Simulation summary

| formula | functional | remark | bond dissociation energy (BDE) at 0 K [eV] |
|---|---|---|---|
| gas-phase dissociation MgCp(vinyl) → Mg(vinyl) + Cp | ωB97M-V//ωB97X-D3(BJ) | not checked against measurements | 3.68 |
| TiCl3 + NCO dissociation channel of the isolated TiCl3(NCO) molecule | CCSD(T)//ωB97X-D3(BJ) | not checked against measurements; some of this molecule's thresholds have a large triples correction | 4.20 |